{"formula": "rhombohedral tricalcium tungstate (Ca3WO6)", "sg": "R3", "xc": "r2SCAN", "crystallographic density D_x [g cm⁻³]": 4.99, "formation energy with respect to competing phases [meV atom⁻¹]": 30, "cohesive energy per atom [eV atom⁻¹]": 6.16}
{"formula": "tetragonal Cs2Cu2TiS4", "sg": "P4_2/mcm", "xc": "PBE", "crystallographic density D_x [g cm⁻³]": 4.14, "formation energy with respect to competing phases [meV atom⁻¹]": -54, "cohesive energy per atom [eV atom⁻¹]": 3.97}
{"formula": "orthorhombic K2NaFeO2", "sg": "Ibam", "xc": "r2SCAN", "crystallographic density D_x [g cm⁻³]": 2.92, "formation energy with respect to competing phases [meV atom⁻¹]": 182, "cohesive energy per atom [eV atom⁻¹]": 3.31}
{"formula": "monoclinic CoFeO(AsO4)", "sg": "C2/c", "xc": "r2SCAN+U", "crystallographic density D_x [g cm⁻³]": 4.72, "formation energy with respect to competing phases [meV atom⁻¹]": 5}
{"formula": "rhombohedral Ni3Fe3Se5S3", "sg": "R3m", "xc": "r2SCAN", "crystallographic density D_x [g cm⁻³]": 5.46, "formation energy with respect to competing phases [meV atom⁻¹]": 9, "cohesive energy per atom [eV atom⁻¹]": 3.96, "D(E_F) [per eV per atom]": 0.31}
{"formula": "tetragonal BaRuSi", "sg": "P4/nmm", "xc": "PBE", "crystallographic density D_x [g cm⁻³]": 5.04, "formation energy with respect to competing phases [meV atom⁻¹]": -25, "cohesive energy per atom [eV atom⁻¹]": 4.96, "D(E_F) [per eV per atom]": 0.59}
{"formula": "Cd2HfF8", "sg": "I-42m", "xc": "r2SCAN+rVV10", "crystallographic density D_x [g cm⁻³]": 6.36, "formation energy with respect to competing phases [meV atom⁻¹]": 16, "cohesive energy per atom [eV atom⁻¹]": 4.73}
{"formula": "tetragonal Mn2Si3", "sg": "P-4c2", "xc": "r2SCAN", "crystallographic density D_x [g cm⁻³]": 5.16, "cohesive energy per atom [eV atom⁻¹]": 4.22, "D(E_F) [per eV per atom]": 0.14}